Simulation summary

compound	system	theory	remark	result
loss of H⁺ from C5H8O2 to give C5H7O2⁻ in water	ligand, in any protonation state: acetylacetonate	LC-ωPBE-D3(BJ)/SMD//B3LYP-D4 with no outer waters and a literature proton hydration energy	the same calculation in ωB97M-V/SMD missed its lab check; the method's mean absolute error on like measurements is 3.8 log units	pKa at 25 °C 16.7
the aqueous equilibrium [Ni(OH)(H2O)5]²⁺ ⇌ [Ni(OH)2(H2O)4]⁺ + H⁺	-	r2SCAN-D4/SMD//B3LYP-D4 with 12 explicit outer waters	the same calculation in ωB97M-V/SMD missed its lab check; the method's mean absolute error on like measurements is 2.6 log units; a ligand is largely a radical, so the oxidation state is only formal	pKa at 25 °C -4.1
reaction [In(C2H7O7P2)(H2O)4]²⁺ ⇌ [In(C2H6O7P2)(H2O)4]⁺ + H⁺ in aqueous solution	ligand, in any protonation state: 1-hydroxyethane-1,1-diphosphonate	ωB97M-V/SMD//B3LYP-D4 with no outer waters and a literature proton hydration energy	this method missed its lab check; the method's mean absolute error on like measurements is 4.1 log units	pKa at 25 °C -6.0; standard Gibbs energy of reaction at 25 °C -34.0 kJ/mol
aqueous-phase conversion of [Ru(HO2)2(H2O)4]⁺ to [Ru(HO2)2(OH)(H2O)3] with release of H⁺	ligand, in any protonation state: peroxide	ωB97M-V/SMD//B3LYP-D4 with 12 explicit outer waters	this method missed its lab check; the method's mean absolute error on like measurements is 1.6 log units	pKa at 25 °C 6.7; standard Gibbs energy of reaction at 25 °C 38.3 kJ/mol
the aqueous equilibrium [Ti(OH)(H2O)5]³⁺ ⇌ [TiO(H2O)5]²⁺ + H⁺	-	ωB97M-V/SMD//B3LYP-D4 with 12 explicit outer waters plus a DLPNO-CCSD(T) correction found without them	the same calculation in ωB97M-V/SMD missed its lab check; the method's mean absolute error on like measurements is 1.9 log units	pKa at 25 °C -9.6
the aqueous equilibrium [TiO(C3H2O4)(H2O)3] ⇌ [Ti(C3H2O4)(OH)3(H2O)]⁻ + H⁺	ligand, in any protonation state: malonate	PBE0-D3(BJ)/SMD//B3LYP-D4 with 12 explicit outer waters	the same calculation in ωB97M-V/SMD missed its lab check; the method's mean absolute error on like measurements is 2.2 log units	pKa at 25 °C 2.5
the aqueous equilibrium [AsO(OH)2]⁻ ⇌ [AsO2(OH)]²⁻ + H⁺	-	ωB97M-V/SMD//B3LYP-D4 with 12 explicit outer waters	this method missed its lab check; the method's mean absolute error on like measurements is 1.6 log units	pKa at 25 °C 14.2; standard Gibbs energy of reaction at 25 °C 80.9 kJ/mol
solution-phase ionization [Ge(OH)5]⁻ + H2O ⇄ [Ge(OH)6]²⁻ + H⁺ (solvent: water)	-	ωB97M-V/SMD//B3LYP-D4 with 12 explicit outer waters plus a DLPNO-CCSD(T) correction found without them	the same calculation in ωB97M-V/SMD missed its lab check; the method's mean absolute error on like measurements is 1.9 log units	pKa at 25 °C 14.7
loss of H⁺ from the neutral complex [RuF(OH)3(H2O)2] to give [RuF(OH)4(H2O)]⁻ in water	-	r2SCAN-D4/SMD//B3LYP-D4 with no outer waters and a literature proton hydration energy	the same calculation in ωB97M-V/SMD missed its lab check; the method's mean absolute error on like measurements is 4.0 log units	pKa at 25 °C 6.8
aqueous equilibrium [MoO2(C6H4O2)(OH)(H2O)]⁻ ⇌ [MoO3(C6H4O2)]²⁻ + H2O + H⁺	ligand, in any protonation state: catecholate	DLPNO-CCSD(T)/CBS//B3LYP-D4 plus ωB97M-V/SMD solvation with no outer waters and a literature proton hydration energy	the same calculation in ωB97M-V/SMD missed its lab check; the method's mean absolute error on like measurements is 4.4 log units	pKa at 25 °C 7.9
loss of H⁺ from the neutral complex [Cu(C2H3O2)(H2O)] to give [Cu(C2H3O2)(OH)]⁻ in water	ligand, in any protonation state: acetate	ωB97M-V/SMD//B3LYP-D4 with 12 explicit outer waters plus a DLPNO-CCSD(T) correction found without them	the same calculation in ωB97M-V/SMD missed its lab check; the method's mean absolute error on like measurements is 1.9 log units	pKa at 25 °C 7.3
the aqueous equilibrium [SiF2(OH)3]⁻ ⇌ [SiO2F2]²⁻ + H2O + H⁺	-	PBE0-D3(BJ)/SMD//B3LYP-D4 with no outer waters and a literature proton hydration energy	the same calculation in ωB97M-V/SMD missed its lab check; the method's mean absolute error on like measurements is 4.1 log units	pKa at 25 °C 25.8
reaction [Ga(NO3)(H2O)5]²⁺ ⇌ [Ga(NO3)(OH)(H2O)4]⁺ + H⁺ in aqueous solution	ligand, in any protonation state: nitrate	r2SCAN-D4/SMD//B3LYP-D4 with no outer waters and a literature proton hydration energy	the same calculation in ωB97M-V/SMD missed its lab check; the method's mean absolute error on like measurements is 4.0 log units	pKa at 25 °C -2.1
the aqueous equilibrium [NbOF2(OH)(H2O)2] ⇌ [NbOF2(OH)2(H2O)]⁻ + H⁺	-	LC-ωPBE-D3(BJ)/SMD//B3LYP-D4 with no outer waters and a literature proton hydration energy	the same calculation in ωB97M-V/SMD missed its lab check; the method's mean absolute error on like measurements is 4.1 log units	pKa at 25 °C 5.1
aqueous-phase conversion of [SnCl(H2O)3]⁺ to [SnCl(OH)(H2O)2] with release of H⁺	-	r2SCAN-D4/SMD//B3LYP-D4 with 12 explicit outer waters	the same calculation in ωB97M-V/SMD missed its lab check; the method's mean absolute error on like measurements is 2.6 log units	pKa at 25 °C 1.4
aqueous equilibrium HI ⇌ I⁻ + H⁺	-	PBE0-D3(BJ)/SMD//B3LYP-D4 with 12 explicit outer waters	the method's mean absolute error on like measurements is 1.6 log units; a species often fell apart among outer waters	pKa at 25 °C -16.0
the aqueous equilibrium HSO3⁻ ⇌ SO3²⁻ + H⁺	ligand, in any protonation state: sulfite	DLPNO-CCSD(T)/CBS//B3LYP-D4 plus ωB97M-V/SMD solvation with no outer waters and a literature proton hydration energy	the same calculation in ωB97M-V/SMD missed its lab check; the method's mean absolute error on like measurements is 3.2 log units	pKa at 25 °C 16.5
reaction [Fe(C5H7O2)(H2O)4]²⁺ ⇌ [Fe(C5H7O2)(OH)(H2O)3]⁺ + H⁺ in aqueous solution	ligand, in any protonation state: acetylacetonate	LC-ωPBE-D3(BJ)/SMD//B3LYP-D4 with no outer waters and a literature proton hydration energy	the same calculation in ωB97M-V/SMD missed its lab check; the method's mean absolute error on like measurements is 4.1 log units	pKa at 25 °C 0.3
aqueous equilibrium [Ti(H2O)7]⁴⁺ ⇌ [Ti(OH)(H2O)5]³⁺ + H2O + H⁺	-	ωB97M-V/SMD//B3LYP-D4 with 12 explicit outer waters plus a DLPNO-CCSD(T) correction found without them	the same calculation in ωB97M-V/SMD missed its lab check; the method's mean absolute error on like measurements is 1.9 log units	pKa at 25 °C -19.5
the aqueous equilibrium [Ru(C6H5N3)(H2O)5]²⁺ ⇌ [Ru(C6H4N3)(H2O)5]⁺ + H⁺	ligand, in any protonation state: benzotriazole	r2SCAN-D4/SMD//B3LYP-D4 with no outer waters and a literature proton hydration energy	the same calculation in ωB97M-V/SMD missed its lab check; the method's mean absolute error on like measurements is 4.0 log units	pKa at 25 °C 3.1
loss of H⁺ from C3H4O4 to give C3H3O4⁻ in water	ligand, in any protonation state: malonate	PBE0-D3(BJ)/SMD//B3LYP-D4 with no outer waters and a literature proton hydration energy	the same calculation in ωB97M-V/SMD missed its lab check; the method's mean absolute error on like measurements is 3.8 log units	pKa at 25 °C 0.8
loss of H⁺ from the neutral complex [NbO(O2)(OH)(H2O)3] to give [NbO(O2)(OH)2(H2O)2]⁻ in water	ligand, in any protonation state: peroxide	ωB97M-V/SMD//B3LYP-D4 with 12 explicit outer waters	this method missed its lab check; the method's mean absolute error on like measurements is 1.6 log units	pKa at 25 °C 5.6; standard Gibbs energy of reaction at 25 °C 32.1 kJ/mol
reaction [La(H2PO4)(H2O)8]²⁺ ⇌ [La(HPO4)(H2O)8]⁺ + H⁺ in aqueous solution	ligand, in any protonation state: phosphate	ωB97M-V/SMD//B3LYP-D4 with no outer waters and a literature proton hydration energy	this method missed its lab check; the method's mean absolute error on like measurements is 4.1 log units	pKa at 25 °C 4.0; standard Gibbs energy of reaction at 25 °C 22.6 kJ/mol
loss of H⁺ from the neutral complex [Ta(C3H2O4)(OH)3(H2O)] to give [TaO(C3H2O4)(OH)2(H2O)]⁻ in water	ligand, in any protonation state: malonate	ωB97M-V/C-PCM//B3LYP-D4 with no outer waters and a literature proton hydration energy	the same calculation in ωB97M-V/SMD missed its lab check	pKa at 25 °C 0.5